HSE06@PBE run on ordered In₀.₂Ga₀.₄Al₀.₄P [Cm] finished: calculated band gap = 2.21 eV